First-principles data

At the HSE06 at r2SCAN's lattice level, the C_Si-Sb_Si complex in elemental silicon (charge -1, Cs but nearly C3v symmetry, local vibrational mode: the highest of 2) shows a harmonic vibrational frequency (64-site supercell, single k-point) of 804 cm^-1.
According to r2SCAN, the B_Si-Na_i complex in quartz (silicon dioxide) (space group P3_221) (charge +1, C1 symmetry, local vibrational mode: the 2nd highest of 4) (remark: its lab check passed, but had no case like this; may lie within the host's longitudinal optical band) has an ω_harm of 1296 cm^-1, an ω_harm (defect B: ¹¹B → ¹⁰B) of 1325 cm^-1 and a harmonic wavenumber after ¹⁶O → ¹⁸O isotopic substitution of one oxygen atom 1.36 Å from the defect's boron of 1281 cm^-1.
At the PBEsol level, the band of the scissor of NH2 bonded to two Si (one mode per cell) at the reacting site before the step N-MoF5* + N2H4 → N-MoF4(NHNH2)* + HF (earlier: MoF6 binds at N-H and loses F as HF; one surface proton had also moved) on β-Si3N4(0001) surface terminated with 6.0 NH2 and 6.0 NH per nm² (cell covering 1.5 square nanometres) (remark: such values missed their lab check in r2SCAN+rVV10) shows a harmonic vibrational wavenumber ν̃ of 1530 cm^-1.